Calculated properties

* clean (110) facet of RuO$_{2}$, ordered monolayer of the phosphonic acid C4H11O3P (R-PO(OH)2 → RPO3H* + H*, R = butyl, H* on a surface anion), areal density 2.55 nm⁻², 1-molecule supercell: optB88-vdW on rev-vdW-DF2 geometries (remark: not checked against measurements; r2SCAN+rVV10's magnetism here may be an artefact; noisy by about 0.05 eV) work function of the bare surface 5.75 eV